Cohesive energy: calculated and measured

### β-Ag2Te
| source | value | notes |
|---|---|---|
| measured | 2.82 eV per atom | heats of formation |
| DFT-PBE | 2.55 eV/atom | calculated |
| DFT (r2SCAN) | 2.76 eV/atom | calculated |
| r²SCAN+rVV10 | 3.03 eV/atom | calculated |

### PtS (P42/mmc)
| source | value | notes |
|---|---|---|
| measured | 4.83 eV per atom | - |
| measured | 921 kJ/mol, or 4.77 eV per atom | heats of formation |
| diffusion Monte Carlo, on the r²SCAN structure | 4.65 eV/atom | calculated |
| DFT (r2SCAN) | 4.86 eV/atom | calculated |
| AFQMC, on the r²SCAN structure | 4.99 eV/atom | calculated |
| r²SCAN+rVV10 | 5.12 eV/atom | calculated |
| RPA, on the r²SCAN structure | 4.59 eV/atom | calculated |

### 1T-ZrS2 (P-3m1)
| source | value | notes |
|---|---|---|
| measured | 5.98 eV per atom | heats of formation |
| RPA, on the r²SCAN+rVV10 structure | 5.53 eV/atom | calculated |
| the RPA on formation and cohesion (on r²SCAN's orbitals) | 5.53 eV/atom | calculated |
| diffusion Monte Carlo, on the r²SCAN+rVV10 structure | 5.75 eV/atom | calculated |
| DFT (r2SCAN) | 5.66 eV/atom | calculated |
| DFT-PBE | 5.67 eV/atom | calculated |

### CrO3 (Ama2)
| source | value | notes |
|---|---|---|
| measured | 4.4911 eV per atom | rhombic, 0 K |
| measured | 1733.6 kJ/mol, or 4.4919 eV per atom | standard enthalpy of atomisation at 298 K |
| DFT (r2SCAN) | 4.64 eV/atom | calculated |
| r²SCAN+rVV10 | 4.73 eV/atom | calculated |

### alpha-quartz SiO2 (P3121)
| source | value | notes |
|---|---|---|
| measured | 1851 kJ/mol, or 6.395 eV per atom | quartz, 0 K |
| measured | 1857 kJ/mol, or 6.416 eV per atom | α-quartz, 298 K, atomisation enthalpy at 25 °C |
| measured | 1859 kJ/mol, or 6.4226 eV per atom | α-quartz, 298 K, enthalpy of atomisation from thermochemical data |
| measured | 434 kcal/mol, or 6.27 eV per atom | quartz |
| DFT-PBE | 6.38 eV/atom | calculated |
| the RPA on formation and cohesion (on r²SCAN's orbitals) | 6.18 eV/atom | calculated |
| diffusion Monte Carlo on cohesion (with LDA's fixed nodes) | 6.5 eV/atom | calculated |
| DFT (r2SCAN) | 6.47 eV/atom | calculated |

### alpha-InCl (P213)
| source | value | notes |
|---|---|---|
| measured | 2.95 eV per atom | - |
| r²SCAN+rVV10 | 2.99 eV/atom | calculated |
| DFT (r2SCAN) | 2.83 eV/atom | calculated |
| diffusion Monte Carlo, on the r²SCAN+rVV10 structure | 2.85 eV/atom | calculated |

### bcc Cr
| source | value | notes |
|---|---|---|
| measured | 395 kJ/mol, or 4.09 eV per atom | 0 K |
| DFT (r2SCAN) | 3.49 eV/atom | calculated |
| DFT-PBE | 4.12 eV/atom | calculated |
| r²SCAN+rVV10 | 3.75 eV/atom | calculated |

### VF3 (R-3c)
| source | value | notes |
|---|---|---|
| measured | 5.09 eV per atom | heats of formation |
| DFT-PBE | 5.09 eV/atom | calculated |
| DFT (r2SCAN) | 5.11 eV/atom | calculated |
| r²SCAN+rVV10 | 5.2 eV/atom | calculated |